ωB97X-D3(BJ) run on the gas-phase ligand exchange Pt(acac)2 + Al(CH3)3 → Pt(acac)(CH3) + Al(acac)(CH3)2, acac: acetylacetonate finished: Pt-C distance (new bond, first product) = 2.01 Å, Mayer bond order (MBO) of the newly formed Pt–C bond in the first product = 1.01, Hirshfeld partial charge on the Pt atom of the first product = 0.35 e, newly formed Al–O bond distance in product 2 = 1.85 Å, MBO(Al–O) for the new bond in the second product = 1.34, net charge on Al in the second product from Hirshfeld population analysis = 0.50 e